DFT results

crystal  symmetry  theory  calculated band gap [eV]
KYHf2O6  P4/mmm  PBE0  5.41